Computed values

compound; symmetry; method; remark; energy of formation [eV per atom]
ZnRhRuTi; P4mm, #99; TM; doubtful: it includes the strain energy of another functional's geometry; -0.6